Simulation summary

Crystal, Symmetry, Case, Theory, Result
Mg₄Au₃Cu, "R3̄m, rhombohedral", "neutral vacancy on the Cu sublattice, 32-atom cell, μ_i = μ_i(pure element)", PET-OMat-S (machine-learned potential), E_f 0.09 eV
Cs₃Rb₂CuSb₂, "R3̄m, rhombohedral", "(112̄0) slab, 12.5 Å thin film", HSE, surface energy 0.24 J/m2